DFT results

formula  symmetry  system  method  remark  highest zone-center phonon frequency [cm-1]
bismuthinite (Bi2S3)  Pnma  -2.4% uniaxial strain along [001], other dimensions held  rVV10  without LO-TO splitting  281
SnGeSTe  #8  -  SevenNet-0 (machine-learned potential)  doubtful: it relaxed to a cell whose proportions differ from the given one's by over 8%; without LO-TO splitting  239
ScInN2  #166  -  PBEsol  without LO-TO splitting  582
VRu2Zn  #123  uniaxial strain ∥ [110]: -1.5%  PET-MAD-S 1.6 (machine-learned potential)  without LO-TO splitting  284
Ge2ZrTiO8  Imm2  -  PBEsol  without LO-TO splitting  815
Y4Te3S4  C2/m  +3.6% shear strain between [100] and [010]  r2SCAN  without LO-TO splitting  320
Ba2InPO6  #225  +0.75% (001) biaxial strain  PET-OMat-S (machine-learned potential)  without LO-TO splitting  678
CaLaRu2Sn2  #99  +1.5% (001) biaxial strain  HSE06  without LO-TO splitting  211
Nb3Se2Te4  P3m1  -  rVV10  without LO-TO splitting  258
Sr4BaS5  #139  -  PBEsol  without LO-TO splitting  262
MgCdO2  #166  +1.6% (0001) biaxial strain  PBEsol  without LO-TO splitting  479
ReSn2S2Se4  #156  -  r2SCAN+rVV10  without LO-TO splitting  334